1. BeHgTe2 (I-42d), native tellurium interstitial (Te(i)): r2SCAN+rVV10 with HSE06 band edges zero-phonon energy for electron capture at a centre of charge +1 1.38 eV, reorganization energy for electron capture by the q = +1 defect 0.24 eV, avg. phonon energy (e⁻ capture at q = +1) 21 meV, HR factor S, lower limit (e⁻ capture, charge state +1) 11.5, classical activation energy for non-radiative electron capture by a centre of charge +1 1.34 eV, peak emission energy E_em for electron capture at charge +1 (if radiative) 1.14 eV